PBEsol ΔSCF on r2SCAN+rVV10 geometries gives an I atom (bonded to C, and to 2 Mo of the surface) of intact adsorbed EtI on Mo(110), with half a layer of O in threefold hollows (2×1) (coverage 0.89 per nm²) (remark: not checked against measurements) a core-level I 3d5/2 binding-energy shift (relative to I bonded to C in gaseous EtI, after adding the adsorbate-free surface's work function) of -0.73 eV.
PBEsol ΔSCF on r2SCAN+rVV10 geometries predicts that an I atom (bonded to Hf) of intact adsorbed HfI4 on Ir(111)-(2×2) with 0.25 ML of O in fcc sites (adsorbed at an areal density of 0.98/nm²) (remark: not checked against measurements; partly dissociated, with a bond stretched by over 18%; at best metastable, as a reacted form is lower; a bond of the surface opens) has a core-level I 3d5/2 binding-energy shift (relative to I bonded to Hf in gaseous HfI4, after adding the adsorbate-free surface's work function) of -1.79 eV.
HSE06 ΔSCF on r2SCAN+rVV10 geometries predicts that an I atom (in H2ISi; bonded to Si; accepting an H bond from O) of the adsorbed product of the step O-H* + SiH2I2 → O-SiH2I* + HI on α-cristobalite SiO2(101) surface with 4.9 single silanol groups per nm² (adsorbed at an areal density of 0.61/nm²) (remark: not checked against measurements; the product may have lower forms) has a core-level I 3d5/2 binding-energy shift (relative to I bonded to Si in gaseous SiH2I2) of -0.39 eV.
HSE06 ΔSCF on r2SCAN+rVV10 geometries gives an I atom (in I3Ti; bonded to Ti, and to Al of the surface; one of 3 alike) of reacted TiI4 (split into I3Ti (on Al and O) and I (on Al)) on bare α-Al2O3(0001) (coverage 0.73 per nm²) (remark: not checked against measurements; other products may be lower; less sure, as electrons probably drifted into a level that the hole pulls down) a core-level I 3d5/2 binding-energy shift (relative to I bonded to Ti in gaseous titanium tetraiodide) of -0.77 eV.
RPBE ΔSCF on r2SCAN+rVV10 geometries predicts that an I atom (bonded to 3 Ru of the surface; one of 4 alike) of reacted SiI4 (split into Si (on Ru) and 4 × I (on Ru)) on bare Ru(0001) (coverage 0.99 per nm²) (remark: not checked against measurements; other products may be lower) has a core-level I 3d5/2 binding-energy shift (relative to I bonded to Si in gaseous SiI4, after adding the adsorbate-free surface's work function) of -1.62 eV.
r2SCAN ΔSCF on r2SCAN+rVV10 geometries gives an I atom (in I2Si; bonded to Si, and to Ni of the surface; one of 2 alike) of reacted SiI4 (split into I2Si (on Ni and Si) and 2 × I (on Ni and Si)) on clean (010)-oriented NiSi surface (Pnma convention, b shorter than a and c) (adsorbed at an areal density of 0.89/nm²) (remark: not checked against measurements; the thin slab distorts; the surface is metastable, as it has a lower form; other products may be lower) a core-level I 3d5/2 binding-energy shift (relative to I bonded to Si in gaseous SiI4, after adding the adsorbate-free surface's work function) of -2.14 eV, an initial-state part of the I 3d5/2 shift (relative to I bonded to Si in gaseous SiI4, after adding the adsorbate-free surface's work function) of 0.35 eV and a final-state (screening) part of the I 3d5/2 shift (relative to I bonded to Si in gaseous SiI4, after adding the adsorbate-free surface's work function) of -2.49 eV.
r2SCAN ΔSCF on r2SCAN+rVV10 geometries predicts that an I atom (in ISi; bonded to Si) of reacted SiI4 (split into ISi (on Ru) and 3 × I (on Ru)) on bare, unpassivated (110) RuAl (adsorbed at an areal density of 1.00/nm²) (remark: not checked against measurements; other products may be lower; a charge-transfer final state, so the main line may lie higher) has a core-level I 3d5/2 binding-energy shift (relative to I bonded to Si in gaseous SiI4, after adding the adsorbate-free surface's work function) of -2.15 eV and a final-state (screening) part of the I 3d5/2 shift (relative to I bonded to Si in gaseous SiI4, after adding the adsorbate-free surface's work function) of -2.11 eV.
HSE06 ΔSCF on r2SCAN+rVV10 geometries predicts that an I atom (bonded to Hf; one of 4 alike) of intact adsorbed HfI4 on amorphous Si3N4 bearing 4.3 NH2 groups and 4.3 NH groups per square nanometer (adsorbed at an areal density of 0.86/nm²) (remark: not checked against measurements; one small patch, and a learned potential made the glass; the surface is metastable, as it has a lower form; at best metastable, as a reacted form is lower) has a core-level I 3d5/2 binding-energy shift (relative to I bonded to Hf in gaseous HfI4) of -3.34 eV.
HSE06 ΔSCF on r2SCAN+rVV10 geometries predicts that an I atom (bonded to Si, and to Si of the surface) of intact adsorbed SiH2I2 on pristine p(2×2)-reconstructed Si(100) with buckled dimers (adsorbed at an areal density of 0.85/nm²) (remark: not checked against measurements; at best metastable, as a reacted form is lower) has a core-level I 3d5/2 binding-energy shift (relative to I bonded to Si in gaseous SiH2I2) of -0.62 eV.
PBEsol ΔSCF on r2SCAN+rVV10 geometries predicts that an I atom (in HfI3; bonded to Hf) of reacted HfI4 (split into HfI3 (on Hf and O) and I (on Hf)) on hydroxyl-covered monoclinic HfO2(-111) with OH densities of 2.3 nm⁻² (terminal) and 2.3 nm⁻² (bridging) (adsorbed at an areal density of 0.76/nm²) (remark: not checked against measurements; other products may be lower) has a core-level I 3d5/2 binding-energy shift (relative to I bonded to Hf in gaseous HfI4) of -2.02 eV.
r2SCAN ΔSCF on r2SCAN+rVV10 geometries predicts that an I atom (bonded to 3 Cu of the surface) of adsorbed atomic I on adsorbate-free Cu(111) (adsorbed at an areal density of 1.14/nm²) (remark: not checked against measurements) has a core-level I 3d5/2 binding-energy shift (relative to I bonded to H in gaseous HI, after adding the adsorbate-free surface's work function) of -3.31 eV, an initial-state part of the I 3d5/2 shift (relative to I bonded to H in gaseous HI, after adding the adsorbate-free surface's work function) of 0.48 eV and a final-state (screening) part of the I 3d5/2 shift (relative to I bonded to H in gaseous HI, after adding the adsorbate-free surface's work function) of -3.79 eV.
RPBE ΔSCF on r2SCAN+rVV10 geometries gives an I atom (bonded to Hf, and to W of the surface; one of 2 alike) of intact adsorbed HfI4 on adsorbate-free W(110) (adsorbed at an areal density of 0.88/nm²) (remark: not checked against measurements; partly dissociated, with a bond stretched by over 18%) a core-level I 3d5/2 binding-energy shift (relative to I bonded to Hf in gaseous HfI4, after adding the adsorbate-free surface's work function) of -1.53 eV.